Calculated properties

A neutral Zn-on-Al antisite in BaPdZnAl (R3m) (32-atom cell) was studied in r2SCAN+SOC, where its density of electronic states g(E) within roughly 0.4 eV on either side of the Fermi level equals 0.650 states/eV per atom.
Within SOGGA, Te substituting for B (site 2 of 3) in hP12-WB2 (P63/mmc) (1 in 32) is found to have a density of electronic states g(E) within roughly 0.4 eV on either side of the Fermi level of 0.303 states/eV per atom.
An Al substitutional on Sn (Al_Sn) (site 2 of 3) in Sn3SbBi3 (No. 2) (16.7% Al-doped) was studied in SCAN, where its density of electronic states g(E) within roughly 0.4 eV on either side of the Fermi level equals 0.512 states/eV per atom.
cubic dititanium carbide was studied in AM05, where its density of electronic states g(E) within roughly 0.4 eV on either side of the Fermi level equals 0.538 states/eV per atom.